First-principles data

Calculations on TaPt4Zn3 (P4/mmm) with RPBE (remark: +2.27 eV on another face) yield a ΔE_C* − ΔE_O* (RPBE) of 3.36 eV.